Simulation summary

compound, symmetry, functional, result
Al2NaCsCl8, "R-3, No. 148", r²SCAN+rVV10, Na quadrupolar coupling constant C_Q (absolute value) 0.141 MHz; highest nuclear quadrupole resonance frequency of sodium 0.070 MHz; principal component of the electric field gradient at the aluminum site 0.00 ×10²¹ V/m²
NbNaRb2OF5, "I4mm, No. 107", DFT (r2SCAN), Na quadrupolar coupling constant C_Q (absolute value) 0.776 MHz; highest nuclear quadrupole resonance frequency of sodium 0.388 MHz; principal component of the electric field gradient at the niobium site -0.81 ×10²¹ V/m²; quadrupole asymmetry parameter for niobium 0.00; Nb quadrupolar coupling constant C_Q (absolute value) 6.27 MHz; highest nuclear quadrupole resonance frequency of niobium 1.05 MHz
InPd4Ca2Ge3, "P-4m2, No. 115", DFT (r2SCAN), In quadrupolar coupling constant C_Q (absolute value) 153 MHz; highest nuclear quadrupole resonance frequency of indium 25.4 MHz
In2Ag2Mg2La, "R-3m, No. 166", DFT (r2SCAN), Mg quadrupolar coupling constant C_Q (absolute value) 1.29 MHz; highest nuclear quadrupole resonance frequency of magnesium 0.388 MHz; principal component of the electric field gradient at the silver site 3.14 ×10²¹ V/m²; quadrupole asymmetry parameter for silver 0.00; principal component of the electric field gradient at the indium site 0.27 ×10²¹ V/m²; quadrupole asymmetry parameter for indium 0.00
AlCrWO6, P-31c, r²SCAN+U, O quadrupolar coupling constant C_Q (absolute value) 2.83 MHz; highest nuclear quadrupole resonance frequency of oxygen 0.773 MHz
MgSrAsH, "P4/nmm, No. 129", DFT (r2SCAN), Mg quadrupolar coupling constant C_Q (absolute value) 1.02 MHz; highest nuclear quadrupole resonance frequency of magnesium 0.307 MHz; principal component of the electric field gradient at the arsenic site 1.43 ×10²¹ V/m²; quadrupole asymmetry parameter for arsenic 0.00; As quadrupolar coupling constant C_Q (absolute value) 10.7 MHz; highest nuclear quadrupole resonance frequency of arsenic 5.37 MHz
Cs3N4H12F3, "I-43d, No. 220", DFT (r2SCAN), N quadrupolar coupling constant C_Q (absolute value) 3.42 MHz; highest nuclear quadrupole resonance frequency of nitrogen 2.57 MHz; principal component of the electric field gradient at the hydrogen site 3.19 ×10²¹ V/m²; quadrupole asymmetry parameter for hydrogen 0.13; H quadrupolar coupling constant C_Q (absolute value) 0.220 MHz; highest nuclear quadrupole resonance frequency of hydrogen 0.172 MHz
Sr2MgBiSb, Cmc21, r²SCAN+rVV10, Bi quadrupolar coupling constant C_Q (absolute value) 205 MHz; highest nuclear quadrupole resonance frequency of bismuth 33.9 MHz; principal component of the electric field gradient at the antimony site 10.3 ×10²¹ V/m²; quadrupole asymmetry parameter for antimony 0.51; Sb quadrupolar coupling constant C_Q (absolute value) 135 MHz; highest nuclear quadrupole resonance frequency of antimony 38.8 MHz